{"compound": "LaMgGa", "space_group": "P-62m", "system": "r2SCAN structure", "method": "r2SCAN + SOC", "ballistic conductance per unit area across the (0001) plane [×10¹⁵ S/m²]": 0.0671, "ballistic conductance per unit area across the (10-10) plane [×10¹⁵ S/m²]": 0.0422, "ballistic conductance per unit area across the (11-20) plane [×10¹⁵ S/m²]": 0.0422, "ballistic conductance per unit area across the (10-11) plane [×10¹⁵ S/m²]": 0.0637}